First-principles data

Within rev-vdW-DF2, CH₂ adsorbate on Ru(0001) with a preadsorbed Me-amd density of 3.1 nm⁻² (1.59 nm² cell, Me-amd: N,N'-dimethylacetamidinate) is found to have a shortest C–Ru bond length between adsorbate and surface of 2.07 Å, a shortest H–Ru bond length between adsorbate and surface of 1.87 Å and a maximum C-H bond length within the adsorbate of 1.19 Å.